We ran r²SCAN on Fe2Co7Si3 (Immm) and found that its V/N is 10.8 Å3/atom.
When lanthanum yttriate (P-6m2) is calculated with HSE, the V/N is 20.5 Å3/atom.